{"formula": "orthorhombic Li₃NbS₂Se₂", "sg": "Cmm2", "case": "(100) biaxial strain, ε = -0.8%", "xc": "r2SCAN meta-GGA", "remark": "doubtful", "direction-averaged hole mass m_h (harmonic mean) [m_0]": 1.858}
{"formula": "monoclinic C₂H₆Cd", "sg": "P2₁/c", "case": "at the lattice parameters of C₂H₆Zn", "xc": "rVV10", "remark": "doubtful", "direction-averaged hole mass m_h (harmonic mean) [m_0]": 1.978}
{"formula": "hexagonal Rn", "sg": "P6₃/mmc", "xc": "rVV10", "direction-averaged hole mass m_h (harmonic mean) [m_0]": 0.916, "Hill shear modulus [GPa]": 3.28, "Young's modulus (Voigt–Reuss–Hill average) [GPa]": 8.48, "C11 [GPa]": 11.53, "C12 [GPa]": 5.30}
{"formula": "orthorhombic scandium niobium oxide (ScNbO₄)", "sg": "Cmmm", "case": "uniaxially strained by +1.6% along [100], zero transverse strain", "xc": "r2SCAN meta-GGA", "direction-averaged hole mass m_h (harmonic mean) [m_0]": 2.147, "strain energy [meV atom⁻¹]": 4.172, "axial stress under uniaxial loading (tensile positive) [GPa]": 7.458}